PN₉S (P2₁/c) by r2SCAN+rVV10 => shear modulus 6 GPa, Young's modulus of elasticity 14 GPa